crystal, space group, case, theory, sub-direct-gap refractive index at 589 nm calculated with the HSE06 hybrid functional, refractive-index anisotropy Δn at 589 nm from the HSE06 electronic structure (when below the direct energy gap)
Cs3K3Ba4Ta2O12, C2/m, wavelength: 589, "HSE06 with independent particles, at 589 nm", 1.90, 0.038